Calculated properties

According to r2SCAN+rVV10, a slab model of the monoclinic ZrO2 (001) surface (P21/c, free-standing, 6 cation layers) (2×1 cell, bare, doped with 1 N for O and 1 F for O per 54 Å² cell, dopants in the outermost cation layer) (remark: not checked against measurements) has a shortest N–F distance of 4.04 Å and an average change in host bond vectors far from the dopant sites of 0.00 Å.